According to SevenNet-l3i5+D3(BJ) (machine-learned potential), BiSbNb2O8 (space group P-1) has a G_H of 40.39 GPa, a VRH Young's modulus of 101.5 GPa, a Γ-point frequency of the computational cell's topmost phonon branch of 861.1 cm-1, an excess enthalpy over a mechanical mixture of P-1 BiNbO4 and P-1 SbNbO4 of -5.628 meV/atom, a Poisson's ratio (Hill) of 0.256 and a longitudinal wave velocity of the polycrystalline aggregate of 4.364 km s⁻¹. According to r2SCAN+D3(BJ), Hf2SnSTe3Se2 (space group P1) has an average DOS within approximately ±0.4 eV of the Fermi level of 0.194 states/eV per atom, a G_H of 13.47 GPa, a VRH Young's modulus of 33.43 GPa, a Γ-point frequency of the computational cell's topmost phonon branch of 316.0 cm-1 and a Poisson's ratio (Hill) of 0.241.